Computed values

Q: What does r²SCAN give for tetragonal CrIrPd2 [P4/mmm]?
A: The states at Fermi level with spin-orbit coupling is 1.03 per eV per atom.